{"formula": "Cu(OH)F", "sg": "P21/c", "xc": "r2SCAN+U+rVV10", "electrons per atom (filled shells, Cu 3d)": 9.2, "band centre from the valence band top (filled shells, Cu 3d) [eV]": -2.98, "electrons per atom (filled shells, O 2p)": 5.1, "band centre from the valence band top (filled shells, O 2p) [eV]": -3.79, "electrons per atom (filled shells, H 1s)": 0.3, "band centre from the valence band top (filled shells, H 1s) [eV]": -6.63}
{"formula": "TlCaUCl6", "sg": "P-31c", "xc": "r2SCAN+U", "electrons per atom (filled shells, Tl 6s)": 2.0, "band centre from the valence band top (filled shells, Tl 6s) [eV]": -5.11, "electrons per atom (filled shells, Tl 6p)": 0.6, "electrons per atom (filled shells, U 6d)": 1.6, "electrons per atom (filled shells, U 5f)": 3.2, "band centre from the valence band top (filled shells, U 5f) [eV]": -0.07}
{"formula": "Y2SnSe", "sg": "I41/amd", "xc": "r2SCAN+rVV10", "interband ε2 (3 eV)": 9.2, "interband ε2 (5 eV)": 6.6}
{"formula": "BaCd3Br8", "sg": "R-3m", "xc": "r2SCAN+rVV10", "energy above hull [meV/atom]": 86, "cohesive energy [eV/atom]": 2.85, "density [g/cm³]": 4.84}
{"formula": "cubic Laves phase YbRh2", "xc": "DFT (r2SCAN)", "unscreened plasma energy of free electrons [eV]": 3.50, "least unscreened plasma energy over polarisations [eV]": 3.29, "lowest plasmon [eV]": 9.70, "plasmonic quality −ε1/ε2 at 633 nm": 0.83, "sunlight absorbed by an opaque piece [%]": 31, "daylight through a 10 nm film [%]": 22}
{"formula": "Y2MnGe3", "sg": "Pmm2", "xc": "DFT (r2SCAN)", "site moments (Mn) [μB]": 3.48}
{"formula": "Ho(CH3ON)2(HCO2)3", "sg": "C2", "xc": "DFT (r2SCAN)", "distance to the next valence band [eV]": 0.06}
{"formula": "Zr3Rh4Si4", "sg": "Immm", "xc": "DFT (r2SCAN)", "reflectance (450 nm) [%]": 50, "reflectance (550 nm) [%]": 52, "reflectance (633 nm) [%]": 52, "reflectance (650 nm) [%]": 52}
{"formula": "ZrTi2V", "sg": "P4/mmm", "xc": "DFT (r2SCAN)", "interband ε2 (3 eV)": 19, "interband ε2 (5 eV)": 7.4}
{"formula": "Rb3Li2UBr9", "sg": "P-3m1", "xc": "r2SCAN+U", "mean Bader charge (Rb) [e]": 0.89, "mean Bader charge (Li) [e]": 0.91, "mean Bader charge (U) [e]": 2.24, "mean Bader charge (Br) [e]": -0.75}
{"formula": "Sc2RuRh", "sg": "P4/mmm", "case": "99Ru Mössbauer effect", "xc": "DFT (r2SCAN)", "isomer shift against Ru metal (Ru) [mm/s]": -0.11, "quadrupole coupling (Ru) [mm/s]": 0.18, "field gradient Vzz (Ru) [×10²¹ V/m²]": 2.34, "field gradient's asymmetry (Ru)": 0.00}
{"formula": "MgMnO(AsO4)", "sg": "P2_12_12_1", "xc": "r2SCAN+U", "net moment [μB per atom]": 0.50}